With r2SCAN+rVV10, we obtain for an unsupported 8-cation-layer Hf0.5Zr0.5O2 (011) slab cleaved from the monoclinic P21/c phase (alternating planes of hafnium and zirconium, uptake of 2 H2O per 38 Å² cell on each face) (remark: not checked against measurements; sensitive to the arrangement of H) a ⟨d(OH–cation)⟩ for OH shared by 3 cations (lower-vacuum-level surface) of 2.27 angstrom and an average partial charge (Bader) on OH attached to 3 cations on the face where the vacuum level is lower of -0.70 e.